Calculated properties

w-boron nitride, Cu_i
functional: r²SCAN with HSE06 band edges
ZPL energy for hole capture by the 0 charge state: 4.81 eV
lattice relaxation energy for hole capture by the 0 charge state: 0.41 eV
avg. phonon energy (h⁺ capture at q = 0): 131 meV
Huang–Rhys factor S (lower bound, hole capture, q = 0): 3.1
classical barrier height Eb for nonradiative h⁺ capture at q = 0: 11.89 eV
peak emission energy Eem for hole capture at charge 0 (if radiative): 4.41 eV

K2GeSe3 [P-1], K vacancy, site 2i at 0.1 0.2 0.12
functional: r²SCAN+rVV10 with HSE06 band edges
remark: further charges may be stable
(0/-) defect level above the top of the valence band: 0.88 eV
(0/-) defect level below the bottom of the conduction band: 1.78 eV